Simulation summary

| Formula | System | Theory | Remark | Infrared intensity (per cell, field normal to the surface) [km/mol] |
|---|---|---|---|---|
| (101) surface of α-cristobalite SiO$_2$ with 4.9 Q³ silanols/nm² | band of the symmetric C-H stretch of CH3 bonded to C (one mode per cell) at the reacting site after the step Hf-O-H* + ZnEt2 → Hf-O-ZnEt* + C2H6 (earlier: HfCl4 binds at O-H and loses Cl as HCl, then H2O replaces the grafted group's Cl with OH, releasing HCl (three times)), 1.6 nm² surface cell | rev-vdW-DF2 | not checked against measurements; the product may have lower forms | 3.0 |